When a Zn atom (bonded to 4 O; 3.44 Å from the defect) at an O vacancy (charge 0; the missing O was bonded to 2 Ga and 1 Zn; nearest metals Ga at 1.6 Å, Zn at 1.8 Å, Ga at 2.3 Å, Ga at 2.5 Å and Zn at 3.4 Å) in Ga-Zn-O in the amorphous phase (Ga:Zn at. ratio 2:1) is calculated with HSE06 on r2SCAN geometries (remark: such values missed their lab check; a learned potential made the glass), the electric quadrupole interaction constant C_Q(⁶⁷Zn) is -25.1 MHz. We ran LAK on r2SCAN geometries on an H atom (neighbours Zn at 1.67 Å (which has 4 O), Zn at 1.68 Å (3 O); nearest O at 2.90 and 2.95 Å) at an O vacancy holding one H (charge +1; as H on metal; the missing O was bonded to 1 Ga and 2 Zn; nearest metals Zn at 1.7 Å, Zn at 2.0 Å, Ga at 2.9 Å, Ga at 3.0 Å and Ga at 3.4 Å) in amorphous Ga-Zn oxide (Ga:Zn = 1:1) (remark: such values missed their lab check, which had only other elements; a learned potential made the glass) and found that its ²H quadrupolar coupling constant (C_Q) is 0.066 MHz and its electric field gradient asymmetry parameter is 0.38. When one calcium atom on an unsupported InSe monolayer with one selenium vacancy on the upper side is calculated with r2SCAN+rVV10 (remark: not checked against measurements; from below, a trap on the path costs more to leave; leaving the opening costs more), the energy barrier for penetration through the sheet from above, measured from the landing site is 1.24 eV and the penetration barrier from below, relative to the landing site is 1.61 eV. When the reaction In-O + H2S → In-SH + H-O of one molecule with one In-O bond in amorphous InGaZnO4 network (reacting In–O bond of 2.09 Å, one selected for a low-lying TS, attacked In 5-fold coordinated by O, leaving O with 1 Zn and 2 In neighbours at 93° and 132° to the bond, product state) is calculated with r2SCAN+rVV10 (remark: a learned potential made the glass; other bonds change too; the molecule falls apart with next to no barrier), the leaving-group distance d(In–O_lg) at the attacked In is 4.12 Å, the In(attacked)–S(molecule) distance is 2.53 Å, the separation between the incoming molecule's S and the transferred H is 2.48 Å and the interatomic distance between the departing O and the migrating H is 0.97 Å. When a Ga atom (bonded to 5 O; to 6 O without the defect; 3.57 Å from the defect) at interstitial H (charge -1; as H on metal; nearest metals In at 1.8 Å, In at 2.2 Å, In at 2.8 Å, Ga at 3.6 Å and In at 3.6 Å) in amorphous mixed oxide of indium, gallium and zinc in the atomic proportions 3:1:1 is calculated with r²SCAN (remark: not checked against measurements; a learned potential made the glass; the structure isn't a minimum in HSE06; usually not the lowest form at this charge; includes a lasting rearrangement of the glass; without the cell's charged background, about 0.2 eV higher per unit of positive charge; with the core hole its sign may differ), the initial-state chemical shift of the Ga 1s binding energy from its mean in the defect-free film is -0.47 eV and the initial-state gallium 1s core-electron binding energy minus that of the same atom without the defect is -0.15 eV. We ran transition-state theory with Eckart tunneling on ωB97M-V//ωB97X-D3(BJ) on the gas-phase protolysis WH2Cp2 + (CH3)3CNH2 → WH((CH3)3CNH)Cp2 + H2 (remark: this method missed its lab check on rates) and found that its log10 of the bimolecular rate constant in cm³/(molecule·s) at 100 °C (high-pressure limit) is -53.3, its log10 of the bimolecular rate constant in cm³/(molecule·s) at 200 °C (high-pressure limit) is -45.3, its log10 of the bimolecular rate constant in cm³/(molecule·s) at 300 °C (high-pressure limit) is -40.0 and its log10 of the bimolecular rate constant in cm³/(molecule·s) at 400 °C (high-pressure limit) is -36.3. When interstitial chromium in sphalerite (zinc sulphide) is calculated with DD-RSH-CAM (remark: a lower state may be missing; a further charge may be stable; this method missed its lab check), the most positive stable charge state is 2 e and the minimum stable charge state is 0.00 e. When polar orthorhombic (Pca21) ZrO2 with Sn on 6.25% of the cation sites (on a (111) polar-phase template at 0% epitaxial strain, in its own energetically favored orientation, one Zr30Sn2O64 quasirandom configuration) is calculated with r2SCAN+rVV10, the cell volume per cation is 33.87 Å^3 and the mean in-plane stress (tensile positive) is -0.3 GPa. We ran r²SCAN on an O atom (bonded to 1 In, 1 Ga and 2 Zn at 1.85 to 2.21 Å) in amorphous mixed oxide of indium, gallium and zinc in the atomic proportions 1:3:6 (pristine structure from quench run 8) (remark: such values missed their lab check; a learned potential made the glass) and found that its ¹⁷O C_Q is 2.48 MHz and its electric field gradient asymmetry parameter is 0.80. We ran PBEsol at r2SCAN's lattice on N on O's site next to interstitial H in α-SnO in P4/nmm (charge 0, C1 but nearly Cs symmetry, local vibrational mode: the highest of 4, mainly a stretch of N-H) and found that its vibrational frequency in the harmonic approximation is 3188 1/cm. We ran ωB97M-V/SMD//B3LYP-D4 on the Si–Si bond-breaking reaction of OH⁻ with SiH3-SiH3, a cluster model for silicon, in water (associative attack at 1 molar etchant, with 4 more water molecules included explicitly) (remark: this method missed its lab check) and found that its electronic energy ΔE of the product complex referenced to the free reactants is -129.9 kJ/mol. We ran rev-vdW-DF2//r2SCAN+rVV10 on the etch step (*Ge)2(*GeH)Ge(OH) + HF(g) → (*Ge)2(*GeH)GeF + H2O(g) (HF replacing OH) on Ge(100)-(2×1) saturated with coadsorbed OH and H (one of each per dimer, OH in a same-side arrangement along the row) (Ge site (starting bonds O 1.80, Ge 2.44, Ge 2.45, Ge 2.52 Å) whose 1.80 Å bond is broken, cell area 1.28 nm²) (remark: not checked against measurements) and found that its initial-state adsorption energy E_ad (negative for binding) is -0.80 eV, its ΣE(isolated products) − ΣE(isolated reactants) is -0.28 eV, its reaction energy before product desorption (relative to isolated reactants) is -0.81 eV and its desorption energy of the gas-phase product is 0.52 eV.